Calculated properties

Formula & Space group & Case & Functional & Remark & Result \\
\hline
bixbyite indium oxide & Ia-3, no. 206 & H at an interstitial site adjacent to N incorporated on the O sublattice (H_i–N_O), spin state with total moment 1 μB for defect charge +1 and 0 μB for defect charge 0, metastable form of the defect at charge 0 & HSE & one charge is never the lowest (negative U); the host also self-traps holes; such barriers missed their lab check, and real ones can be far lower & classical thermal barrier for hole capture from the 1D configuration-coordinate model, starting charge state 0 0.15 eV; ΔE_b for h⁺ capture (Marcus), initial charge state 0 0.06 eV \\
magnesium oxide & - & Ni incorporated on the Mg sublattice (Ni_Mg), net magnetization 1 μB (q = +1), 2 μB (q = 0) & HSE & the carrier changes its orbital on the way; from an extrapolated curve; such barriers missed their lab check, and real ones can be far lower & classical thermal barrier for hole capture from the 1D configuration-coordinate model, starting charge state 0 0.02 eV \\
hafnon (hafnium silicate) & - & vanadium incorporated on the Hf sublattice, net magnetization 1 μB (q = 0), 2 μB (q = -1) & r²SCAN & the carrier changes its orbital on the way; from an extrapolated curve; such barriers missed their lab check, and real ones can be far lower & height of the crossing point above the initial-state minimum in the configuration coordinate diagram, electron capture at q = 0 2.00 eV; classical thermal barrier for hole capture from the 1D configuration-coordinate model, starting charge state -1 0.39 eV \\
cubic yttrium oxide & - & Fe incorporated on the Y sublattice (Fe_Y), Y site with O coordination number 6 and average bond distance 2.28 Å, supercell moment 5 μB for charge 0, 4 μB for charge -1 & r²SCAN & the host also self-traps holes; such barriers missed their lab check, and real ones can be far lower & classical thermal barrier for hole capture from the 1D configuration-coordinate model, starting charge state -1 0.87 eV; ΔE_b for h⁺ capture (Marcus), initial charge state -1 0.81 eV \\
silicon & - & substitutional Zn adjacent to substitutional Ge (Zn_Si–Ge_Si), net magnetization 1 μB (q = -1), 0 μB (q = -2) & HISS & from an extrapolated curve; such barriers missed their lab check, and real ones can be far lower & classical thermal barrier for hole capture from the 1D configuration-coordinate model, starting charge state -2 1.04 eV \\
aluminum nitride & - & Li incorporated on the Al sublattice (Li_Al), net magnetization 1 μB (q = -1), 0 μB (q = -2) & HSE & from an extrapolated curve; such barriers missed their lab check, and real ones can be far lower & classical thermal barrier for hole capture from the 1D configuration-coordinate model, starting charge state -2 0.63 eV \\
alpha-alumina & R-3c, no. 167 & Ni at an interstitial site (Ni_i), net magnetization 1 μB (q = +3), 2 μB (q = +2) & r²SCAN & such barriers missed their lab check, and real ones can be far lower & classical thermal barrier for hole capture from the 1D configuration-coordinate model, starting charge state +2 0.22 eV \\
4H-silicon carbide & - & H at an interstitial site adjacent to As incorporated on the Si sublattice (H_i–As_Si), h configuration on the Si sublattice, M(q = +2) = 0 μ_B, M(q = +1) = 1 μ_B, with the q = +1 state metastable & HSE & one charge is never the lowest (negative U); the pair isn't bound at some charges; one vibration describes it poorly; such barriers missed their lab check, and real ones can be far lower & classical thermal barrier for hole capture from the 1D configuration-coordinate model, starting charge state +1 0.09 eV \\
HfZrO4 & Pc & Al on Hf's site, net spin 2 μB at charge +1 and 1 μB at charge 0 & r²SCAN & the same atoms are lower as another defect; one charge would lose its carrier to a band; the host also self-traps holes; from an extrapolated curve; such barriers missed their lab check, and real ones can be far lower & classical thermal barrier for hole capture from the 1D configuration-coordinate model, starting charge state 0 0.32 eV; ΔE_b for h⁺ capture (Marcus), initial charge state 0 0.33 eV \\
gallium nitride & - & Ga vacancy adjacent to Be incorporated on the Ga sublattice (V_Ga–Be_Ga), net magnetization 2 μB (q = 0), 3 μB (q = -1) & HISS & the same atoms are lower as another defect; may be a broken-symmetry spin state; the spin is unsure; the carrier changes its orbital on the way; from an extrapolated curve; such barriers missed their lab check, and real ones can be far lower & classical thermal barrier for hole capture from the 1D configuration-coordinate model, starting charge state -1 0.27 eV \\
β-gallium oxide & - & Co incorporated on the Ga sublattice (Co_Ga), 6-coordinate Ga site, mean Ga–O bond length 2.00 Å, spin-only moments 2 μB (charge 0) and 3 μB (charge -1), charge 0 in a higher-lying local minimum & r²SCAN & a lower electronic state was found; such barriers missed their lab check, and real ones can be far lower & height of the crossing point above the initial-state minimum in the configuration coordinate diagram, electron capture at q = 0 0.01 eV; Marcus activation energy for electron capture by the defect in charge state 0 0.01 eV \\
bixbyite scandium oxide & - & Sc vacancy (V_Sc), Sc site with O coordination number 6 and average bond distance 2.12 Å, supercell moment 0 μB for charge +1, 1 μB for charge 0 & r²SCAN & the spin is unsure; may be a broken-symmetry spin state; from an extrapolated curve; such barriers missed their lab check, and real ones can be far lower & classical thermal barrier for hole capture from the 1D configuration-coordinate model, starting charge state 0 0.05 eV; ΔE_b for h⁺ capture (Marcus), initial charge state 0 0.08 eV \\
anatase TiO2 & I41/amd & Y on Ti's site, net spin 2 μB at charge +1 and 1 μB at charge 0 & HSE & the same atoms are lower as another defect; from an extrapolated curve; such barriers missed their lab check, and real ones can be far lower & height of the crossing point above the initial-state minimum in the configuration coordinate diagram, electron capture at q = +1 0.29 eV; Marcus activation energy for electron capture by the defect in charge state +1 0.32 eV \\
α-quartz silica & - & B at an interstitial site (B_i), spin state with total moment 1 μB for defect charge +2 and 0 μB for defect charge +1, metastable form of the defect at charge +1 & r²SCAN & one charge is never the lowest (negative U); one vibration describes it poorly; such barriers missed their lab check, and real ones can be far lower & height of the crossing point above the initial-state minimum in the configuration coordinate diagram, electron capture at q = +2 1.08 eV; Marcus activation energy for electron capture by the defect in charge state +2 0.12 eV; classical thermal barrier for hole capture from the 1D configuration-coordinate model, starting charge state +1 0.01 eV; ΔE_b for h⁺ capture (Marcus), initial charge state +1 0.00 eV \\
indium phosphide & - & Ag incorporated on the In sublattice (Ag_In), net magnetization 1 μB (q = -1), 0 μB (q = -2) & HISS & from an extrapolated curve; such barriers missed their lab check, and real ones can be far lower & classical thermal barrier for hole capture from the 1D configuration-coordinate model, starting charge state -2 0.70 eV \\
zinc oxide & - & Mo incorporated on the Zn sublattice (Mo_Zn), net magnetization 0 μB (q = +4), 1 μB (q = +3) & HISS & an unsure charge correction; from an extrapolated curve; such barriers missed their lab check, and real ones can be far lower & height of the crossing point above the initial-state minimum in the configuration coordinate diagram, electron capture at q = +4 0.50 eV \\
IGZO & P2/m, no. 10 & O self-interstitial adjacent to an O self-interstitial (O_i–O_i), ordered-cation model, N↑ − N↓ equivalent to 0 μB at q = +2 and 1 μB at q = +1, q = +2 not in its lowest-energy configuration but a metastable one & DD-r2SCAN & a lower electronic state was found; one charge is never the lowest (negative U); the pair isn't bound at some charges; one vibration describes it poorly; such barriers missed their lab check, and real ones can be far lower & classical thermal barrier for hole capture from the 1D configuration-coordinate model, starting charge state +1 0.40 eV \\
gallium phosphide & - & Mo incorporated on the Ga sublattice (Mo_Ga), net magnetization 1 μB (q = 0), 0 μB (q = -1) & DD-r2SCAN & such barriers missed their lab check, and real ones can be far lower & height of the crossing point above the initial-state minimum in the configuration coordinate diagram, electron capture at q = 0 1.81 eV; Marcus activation energy for electron capture by the defect in charge state 0 1.79 eV \\
boron nitride & F-43m, no. 216 & Mn incorporated on the B sublattice (Mn_B), net magnetization 4 μB (q = 0), 5 μB (q = -1) & r²SCAN & from an extrapolated curve; such barriers missed their lab check, and real ones can be far lower & classical thermal barrier for hole capture from the 1D configuration-coordinate model, starting charge state -1 2.37 eV \\
cubic calcium fluoride & - & Na incorporated on the Ca sublattice (Na_Ca), net magnetization 1 μB (q = 0), 0 μB (q = -1) & DD-r2SCAN & the carrier changes its orbital on the way; from an extrapolated curve; such barriers missed their lab check, and real ones can be far lower & classical thermal barrier for hole capture from the 1D configuration-coordinate model, starting charge state -1 0.04 eV \\
beta-silicon nitride & - & N vacancy adjacent to C incorporated on the Si sublattice (V_N–C_Si), 3-coordinate N site, mean N–Si bond length 1.74 Å, spin-only moments 1 μB (charge 0) and 0 μB (charge -1), charge 0 in a higher-lying local minimum & HISS & such barriers missed their lab check, and real ones can be far lower & height of the crossing point above the initial-state minimum in the configuration coordinate diagram, electron capture at q = 0 0.78 eV; Marcus activation energy for electron capture by the defect in charge state 0 0.36 eV; ΔE_b for h⁺ capture (Marcus), initial charge state -1 2.03 eV \\
rhombohedral perovskite lanthanum aluminate & - & La vacancy (V_La), net magnetization 1 μB (q = -2), 0 μB (q = -3) & HSE & from an extrapolated curve; such barriers missed their lab check, and real ones can be far lower & classical thermal barrier for hole capture from the 1D configuration-coordinate model, starting charge state -3 0.02 eV; ΔE_b for h⁺ capture (Marcus), initial charge state -3 0.03 eV \\
monoclinic ZrO2 & P21/c & interstitial C, net spin 1 μB at charge +3 and 0 μB at charge +2, in a metastable form at charge +3 & DD-r2SCAN & one charge is never the lowest (negative U); such barriers missed their lab check, and real ones can be far lower & height of the crossing point above the initial-state minimum in the configuration coordinate diagram, electron capture at q = +3 1.38 eV; Marcus activation energy for electron capture by the defect in charge state +3 1.64 eV \\
zinc-blende CdTe & F-43m & Re on Cd's site, net spin 1 μB at charge +2 and 0 μB at charge +1 & r²SCAN & such barriers missed their lab check, and real ones can be far lower & height of the crossing point above the initial-state minimum in the configuration coordinate diagram, electron capture at q = +2 0.89 eV; Marcus activation energy for electron capture by the defect in charge state +2 1.23 eV; ΔE_b for h⁺ capture (Marcus), initial charge state +1 0.00 eV \\
tetragonal strontium titanate & I4/mcm, no. 140 & Re incorporated on the Ti sublattice (Re_Ti), net magnetization 1 μB (q = +2), 2 μB (q = +1) & r²SCAN & the carrier changes its orbital on the way; depends on the cell's size; may include a distortion of the host itself; from an extrapolated curve; such barriers missed their lab check, and real ones can be far lower & height of the crossing point above the initial-state minimum in the configuration coordinate diagram, electron capture at q = +2 0.01 eV; classical thermal barrier for hole capture from the 1D configuration-coordinate model, starting charge state +1 0.42 eV \\
gallium arsenide & - & H at an interstitial site adjacent to Se incorporated on the As sublattice (H_i–Se_As), spin state with total moment 0 μB for defect charge +2 and 1 μB for defect charge +1, metastable form of the defect at charge +1 & HISS & one charge is never the lowest (negative U); the pair isn't bound at some charges; from an extrapolated curve; such barriers missed their lab check, and real ones can be far lower & height of the crossing point above the initial-state minimum in the configuration coordinate diagram, electron capture at q = +2 0.06 eV \\
sinoite (disilicon dinitride oxide) & - & antisite O on the N sublattice (O_N), spin state with total moment 0 μB for defect charge -1 and 1 μB for defect charge -2, metastable form of the defect at charge -2 & DD-r2SCAN & one charge is never the lowest (negative U); the carrier changes its orbital on the way; such barriers missed their lab check, and real ones can be far lower & height of the crossing point above the initial-state minimum in the configuration coordinate diagram, electron capture at q = -1 0.23 eV; Marcus activation energy for electron capture by the defect in charge state -1 0.22 eV \\
monoclinic hafnium oxide & P2_1/c, no. 14 & F at an interstitial site adjacent to Ca incorporated on the Hf sublattice (F_i–Ca_Hf), spin state with total moment 1 μB for defect charge -2 and 0 μB for defect charge -3, metastable form of the defect at charge -3 & HSE & one charge is never the lowest (negative U); such barriers missed their lab check, and real ones can be far lower & height of the crossing point above the initial-state minimum in the configuration coordinate diagram, electron capture at q = -2 0.29 eV; Marcus activation energy for electron capture by the defect in charge state -2 0.44 eV \\
zinc-blende SiGe & F-43m & C on Si's site next to interstitial H, an ordered alloy, net spin 1 μB at charge 0 and 0 μB at charge -1, in a metastable form at charge -1 & DD-r2SCAN & the same atoms are lower as another defect; such barriers missed their lab check, and real ones can be far lower & height of the crossing point above the initial-state minimum in the configuration coordinate diagram, electron capture at q = 0 0.02 eV; Marcus activation energy for electron capture by the defect in charge state 0 0.00 eV; ΔE_b for h⁺ capture (Marcus), initial charge state -1 0.71 eV \\
A-type lanthanum oxide & - & C incorporated on the O sublattice (C_O), net magnetization 2 μB (q = 0), 1 μB (q = -1) & DD-r2SCAN & such barriers missed their lab check, and real ones can be far lower & height of the crossing point above the initial-state minimum in the configuration coordinate diagram, electron capture at q = 0 0.96 eV; Marcus activation energy for electron capture by the defect in charge state 0 0.97 eV \\